DFT results

Crystal, Space group, Functional, Calculated bandgap [eV], experiment
ZnSnP2, Fdd2, hybrid DFT (HSE06), 1.72, "ZnSnP2 (chalcopyrite, I-42d): band gap = 1.6 eV (direct, approximate value)"